Within PBEsol, Ag₂Cr₃TaS₈ (space group #166) is found to have a calculated HOMO-LUMO energy gap ΔEHL of 0.000 eV.